DFT results

Formula; Symmetry; Case; Method; Remark; Result
Ga5InN5Sb; P3m1; -; PBEsol; -; density of states N(E) averaged over approximately E_F ± 0.4 eV 0.126 states/eV per atom
CuCo3Pr2B4; C222; -; SCAN+rVV10; -; "density of states N(E) averaged over approximately E_F ± 0.4 eV 0.608 states/eV per atom; spin polarisation of the electronic states near the Fermi level 42.72 %; highest spin moment of any atom 1.960 μB"
Zr2TiNbGe2; P-4m2; -; vdW-DF2; -; "density of states N(E) averaged over approximately E_F ± 0.4 eV 0.694 states/eV per atom; mixing energy relative to ZrTiGe and ZrNbGe in the P4/nmm structure -11.25 meV atom⁻¹"
Ru2CoPtNi2Al6; I4mm; -; PBEsol+SOC; -; "density of states N(E) averaged over approximately E_F ± 0.4 eV 0.394 states/eV per atom; highest spin moment of any atom 0.452 μB; largest orbital moment magnitude on any atom 0.023 μB"
Ga2ZnTi; C2/m; -; LDA; -; density of states N(E) averaged over approximately E_F ± 0.4 eV 0.319 states/eV per atom
Ta2V2AlSn; C2/m; -; optB86b-vdW; -; density of states N(E) averaged over approximately E_F ± 0.4 eV 0.836 states/eV per atom
Ga2CuRh4Cr; P4/mmm; at 5 GPa; r²SCAN; -; "density of states N(E) averaged over approximately E_F ± 0.4 eV 0.479 states/eV per atom; highest phonon frequency at q = 0 for the cell used in the calculation 289.4 cm^-1; highest spin moment of any atom 2.651 μB"
Ge5Se6; C2/m; -; AM05; -; density of states N(E) averaged over approximately E_F ± 0.4 eV 0.439 states/eV per atom
PbW6Ge2P3; Cmm2; -; HSE06; -; "density of states N(E) averaged over approximately E_F ± 0.4 eV 0.365 states/eV per atom; highest phonon frequency at q = 0 for the cell used in the calculation 408.1 cm^-1"
Ni4PtMn; P2/m; -; r2SCAN+rVV10; -; "density of states N(E) averaged over approximately E_F ± 0.4 eV 0.776 states/eV per atom; spin polarisation of the electronic states near the Fermi level -50.84 %; highest spin moment of any atom 3.777 μB"
Ag3MnS4; I-42m; -; TM; -; "density of states N(E) averaged over approximately E_F ± 0.4 eV 0.305 states/eV per atom; spin polarisation of the electronic states near the Fermi level 65.64 %; highest spin moment of any atom 2.079 μB"
Pt4S2Se5Te; P3m1; +1% biaxial strain in the (0001) plane; rVV10; -; "density of states N(E) averaged over approximately E_F ± 0.4 eV 0.315 states/eV per atom; strain energy 2.059 meV atom⁻¹; ⟨σ_∥⟩ (tension positive) 1.487 GPa"
vanadium(IV) sulfide; P42/mnm; -; LDA; -; density of states N(E) averaged over approximately E_F ± 0.4 eV 0.817 states/eV per atom
Al3Co8C; P422; -; r²SCAN; -; "density of states N(E) averaged over approximately E_F ± 0.4 eV 0.655 states/eV per atom; spin polarisation of the electronic states near the Fermi level -64.31 %; highest spin moment of any atom 1.543 μB"
iron disilicide; Fmmm; -; HSE06; -; "density of states N(E) averaged over approximately E_F ± 0.4 eV 0.165 states/eV per atom; highest spin moment of any atom 1.938 μB"
Sn2NiMn5N2; I4/mmm; -; HSE06; doubtful; "density of states N(E) averaged over approximately E_F ± 0.4 eV 0.339 states/eV per atom; spin polarisation of the electronic states near the Fermi level -28.64 %; highest spin moment of any atom 3.852 μB"
ordered Cd0.25Hg0.75TlCl; I-42m; -; PBEsol; -; "density of states N(E) averaged over approximately E_F ± 0.4 eV 0.079 states/eV per atom; highest phonon frequency at q = 0 for the cell used in the calculation 110.7 cm^-1; mixing energy relative to HgTlCl and CdTlCl in the P4/nmm structure -4.577 meV atom⁻¹"
SnTi3; Pm-3m; -; optB88-vdW; -; density of states N(E) averaged over approximately E_F ± 0.4 eV 1.534 states/eV per atom
NbWMoO9; P3m1; -; PBEsol; -; "density of states N(E) averaged over approximately E_F ± 0.4 eV 0.420 states/eV per atom; highest spin moment of any atom 0.012 μB"
hexagonal zirconium(II) oxide; P-62m; -; rSCAN; -; density of states N(E) averaged over approximately E_F ± 0.4 eV 0.055 states/eV per atom
Rh2RuTi3; P4/mmm; -; r²SCAN; -; "density of states N(E) averaged over approximately E_F ± 0.4 eV 1.037 states/eV per atom; highest phonon frequency at q = 0 for the cell used in the calculation 275.4 cm^-1"
Al6AgCuW4; C2/m; -; LDA; -; density of states N(E) averaged over approximately E_F ± 0.4 eV 0.547 states/eV per atom
ordered Sn2.5Ge0.5SiC; Cm; -; LDA; -; "density of states N(E) averaged over approximately E_F ± 0.4 eV 0.074 states/eV per atom; mixing energy relative to Sn5GeSi4 and Sn5GeC4 in the Imm2 structure 67.60 meV atom⁻¹"
CuCo2Ba; Cm; -; HISS; -; "density of states N(E) averaged over approximately E_F ± 0.4 eV 0.431 states/eV per atom; spin polarisation of the electronic states near the Fermi level -11.63 %; highest spin moment of any atom 2.049 μB"
Ga3Mg6SiGe2; C2; -; HSE06; -; "density of states N(E) averaged over approximately E_F ± 0.4 eV 0.170 states/eV per atom; mixing energy relative to Mg2GaSi and Mg2GaGe in the Amm2 structure 0.261 meV atom⁻¹"
ordered InGaGeTe0.5Se2.5; Amm2; -; LDA; -; density of states N(E) averaged over approximately E_F ± 0.4 eV 0.293 states/eV per atom
SrMgAg2Si2; C2/m; -; PBEsol; -; density of states N(E) averaged over approximately E_F ± 0.4 eV 0.399 states/eV per atom
Ni3PdCd8; Pm-3m; on the lattice of Ni3PdIn8; WC; doubtful; density of states N(E) averaged over approximately E_F ± 0.4 eV 0.461 states/eV per atom
SnCdGe2As4; I-4; -; LDA; -; "density of states N(E) averaged over approximately E_F ± 0.4 eV 0.429 states/eV per atom; highest phonon frequency at q = 0 for the cell used in the calculation 242.2 cm^-1"
Au3Ag3Pt2; Fmmm; -; LAK; -; density of states N(E) averaged over approximately E_F ± 0.4 eV 0.306 states/eV per atom
In2AlCo6Zr3; Immm; -; HSE06; -; "density of states N(E) averaged over approximately E_F ± 0.4 eV 0.383 states/eV per atom; spin polarisation of the electronic states near the Fermi level -35.71 %; highest spin moment of any atom 1.861 μB"
InGaSb; P63/mmc; -; HSE06; -; "density of states N(E) averaged over approximately E_F ± 0.4 eV 0.357 states/eV per atom; highest phonon frequency at q = 0 for the cell used in the calculation 136.0 cm^-1"